## amorphous multicomponent oxide with In, Ga and Zn cations in a mole ratio of 4:2:3, O atom (bonded to 2 In and 2 Zn; 3.19 Å from the defect) at an O vacancy (charge +2; the missing O was bonded to 2 In and 1 Ga; nearest metals In at 2.3 Å, In at 2.3 Å, Ga at 2.4 Å, Zn at 2.6 Å and Zn at 3.4 Å)
r2SCAN results
remark: not checked against measurements; a learned potential made the glass; without the cell's charged background, about 0.2 eV higher per unit of positive charge; with the core hole its sign may differ
initial-state O 1s binding-energy shift (relative to its element's mean in the defect-free film): -0.13 eV
initial-state O 1s binding-energy shift (relative to the same atom without the defect): 0.21 eV

## amorphous In-Ga oxide (In:Ga = 1:1), O atom (bonded to 4 In; 2.83 Å from the defect) at an O vacancy holding one H (charge +1; as H on metal; the missing O was bonded to 1 In and 2 Ga; nearest metals Ga at 1.8 Å, In at 2.0 Å, Ga at 2.7 Å, Ga at 3.0 Å and In at 3.2 Å)
r2SCAN results
remark: not checked against measurements; a learned potential made the glass; without the cell's charged background, about 0.2 eV higher per unit of positive charge; with the core hole its sign may differ
initial-state O 1s binding-energy shift (relative to its element's mean in the defect-free film): 0.42 eV
initial-state O 1s binding-energy shift (relative to the same atom without the defect): 0.07 eV

## InGaZnO₄ quenched into the amorphous state at 3 K ps⁻¹, O atom (bonded to 2 In and 1 Ga; 3.77 Å from the defect) at an O vacancy holding one H (charge +1; as H on metal; the missing O was bonded to 2 Ga and 1 Zn; nearest metals Ga at 1.8 Å, Ga at 2.0 Å, Zn at 2.7 Å, Zn at 2.9 Å and Zn at 3.2 Å)
r2SCAN results
remark: not checked against measurements; a learned potential made the glass; without the cell's charged background, about 0.2 eV higher per unit of positive charge; with the core hole its sign may differ
initial-state O 1s binding-energy shift (relative to its element's mean in the defect-free film): -0.14 eV
initial-state O 1s binding-energy shift (relative to the same atom without the defect): 0.06 eV

## amorphous Ga2O3, O atom (bonded to 3 Ga; 3.43 Å from the defect) at interstitial H (charge -1; as H on metal; nearest metals Ga at 1.6 Å, Ga at 1.7 Å, Ga at 2.5 Å, Ga at 2.6 Å and Ga at 3.2 Å)
r2SCAN results
remark: not checked against measurements; a learned potential made the glass; usually not the lowest form at this charge; without the cell's charged background, about 0.2 eV higher per unit of positive charge; with the core hole its sign may differ
initial-state O 1s binding-energy shift (relative to its element's mean in the defect-free film): -0.07 eV
initial-state O 1s binding-energy shift (relative to the same atom without the defect): -0.20 eV

## amorphous multicomponent oxide with In, Ga and Zn cations in a mole ratio of 1:1:2, O atom (bonded to 1 Ga and 2 Zn; to 1 In, 1 Ga and 2 Zn without the defect; 2.49 Å from the defect) at an O vacancy (charge 0; the missing O was bonded to 1 In, 1 Ga and 2 Zn; nearest metals In at 1.5 Å, Zn at 2.2 Å, Zn at 2.3 Å, Ga at 2.7 Å and Zn at 3.5 Å)
r2SCAN results
remark: not checked against measurements; a learned potential made the glass; with the core hole its sign may differ
initial-state O 1s binding-energy shift (relative to its element's mean in the defect-free film): 0.18 eV
initial-state O 1s binding-energy shift (relative to the same atom without the defect): -0.62 eV

## amorphous In-Zn oxide (In:Zn = 1:5), O atom (neighbours Zn at 1.99 Å (which has 4 O), Zn at 2.01 Å (3 O), Zn at 2.05 Å (4 O), In at 2.12 Å (5 O); 2.96 Å from the defect) at an O vacancy holding one H (charge -1; as H on metal; the missing O was bonded to 4 Zn; nearest metals Zn at 1.8 Å, Zn at 1.9 Å, Zn at 2.1 Å, Zn at 2.7 Å and Zn at 3.1 Å)
r2SCAN results
remark: not checked against measurements; a learned potential made the glass; it may ionize in a larger cell; metals trap two of the electrons, and in HSE06 such forms are almost never as stable as charge +1; without the cell's charged background, about 0.2 eV higher per unit of positive charge; with the core hole its sign may differ
initial-state O 1s binding-energy shift (relative to its element's mean in the defect-free film): 0.08 eV
initial-state O 1s binding-energy shift (relative to the same atom without the defect): -0.31 eV

## amorphous Ga-Zn oxide (Ga:Zn = 1:1), O atom (neighbours Ga at 1.77 Å (which has 3 O), Ga at 1.80 Å (4 O); 2.88 Å from the defect) at an O vacancy holding two H (charge 0; as two H on metals; the missing O was bonded to 2 Ga and 2 Zn; nearest metals Ga at 1.9 Å, Zn at 2.3 Å, Zn at 2.7 Å, Zn at 3.0 Å and Ga at 3.0 Å)
r2SCAN results
remark: not checked against measurements; a learned potential made the glass; with the core hole its sign may differ
initial-state O 1s binding-energy shift (relative to its element's mean in the defect-free film): -1.04 eV
initial-state O 1s binding-energy shift (relative to the same atom without the defect): -0.83 eV

## amorphous In-Ga-Zn oxide (In:Ga:Zn = 4:1:1), O atom (bonded to 3 In and 1 Zn; 2.99 Å from the defect) at interstitial H (charge -1; as H on metal; nearest metals In at 1.9 Å, In at 2.1 Å, In at 2.9 Å, In at 3.0 Å and Zn at 3.4 Å)
r2SCAN results
remark: not checked against measurements; a learned potential made the glass; usually not the lowest form at this charge; without the cell's charged background, about 0.2 eV higher per unit of positive charge; with the core hole its sign may differ
initial-state O 1s binding-energy shift (relative to its element's mean in the defect-free film): 0.19 eV
initial-state O 1s binding-energy shift (relative to the same atom without the defect): -0.16 eV

## amorphous In-Ga-Zn oxide (In:Ga:Zn = 5:1:3), O atom (bonded to 3 In and 1 Ga; 3.21 Å from the defect) at interstitial H (charge +1; as a hydroxyl; nearest metals Zn at 2.4 Å, In at 2.7 Å, In at 2.9 Å, In at 2.9 Å and In at 2.9 Å)
r2SCAN results
remark: not checked against measurements; a learned potential made the glass; includes a lasting rearrangement of the glass; without the cell's charged background, about 0.2 eV higher per unit of positive charge; with the core hole its sign may differ
initial-state O 1s binding-energy shift (relative to its element's mean in the defect-free film): -0.07 eV
initial-state O 1s binding-energy shift (relative to the same atom without the defect): -0.09 eV

## amorphous multicomponent oxide with In, Ga and Zn cations in a mole ratio of 2:1:1, O atom (bonded to 4 In; 3.26 Å from the defect) at an O vacancy holding two H (charge +2; as one H on metal and a hydroxyl; the missing O was bonded to 1 In, 1 Ga and 1 Zn; nearest metals Ga at 1.8 Å, Zn at 2.1 Å, In at 2.1 Å, Ga at 3.0 Å and Zn at 3.6 Å)
r2SCAN results
remark: not checked against measurements; a learned potential made the glass; includes a lasting rearrangement of the glass; without the cell's charged background, about 0.2 eV higher per unit of positive charge; with the core hole its sign may differ
initial-state O 1s binding-energy shift (relative to its element's mean in the defect-free film): 0.28 eV
initial-state O 1s binding-energy shift (relative to the same atom without the defect): 0.27 eV

## amorphous multicomponent oxide with In, Ga and Zn cations in a mole ratio of 10:1:1, O atom (bonded to 3 In and 1 Zn; 3.33 Å from the defect) at interstitial H (charge -1; as H on metal; nearest metals In at 1.9 Å, In at 2.3 Å, In at 2.9 Å, Ga at 3.1 Å and Ga at 3.4 Å)
r2SCAN results
remark: not checked against measurements; a learned potential made the glass; usually not the lowest form at this charge; without the cell's charged background, about 0.2 eV higher per unit of positive charge; with the core hole its sign may differ
initial-state O 1s binding-energy shift (relative to its element's mean in the defect-free film): 0.10 eV
initial-state O 1s binding-energy shift (relative to the same atom without the defect): 0.04 eV

## amorphous InZnO_x (In/Zn = 1/2), O atom (bonded to 1 In and 3 Zn; 3.22 Å from the defect) at an O vacancy holding one H (charge +1; as H on metal; the missing O was bonded to 1 In and 2 Zn; nearest metals Zn at 1.9 Å, In at 2.0 Å, Zn at 2.0 Å, In at 3.2 Å and Zn at 3.3 Å)
r2SCAN results
remark: not checked against measurements; a learned potential made the glass; without the cell's charged background, about 0.2 eV higher per unit of positive charge; with the core hole its sign may differ
initial-state O 1s binding-energy shift (relative to its element's mean in the defect-free film): 0.42 eV
initial-state O 1s binding-energy shift (relative to the same atom without the defect): 0.11 eV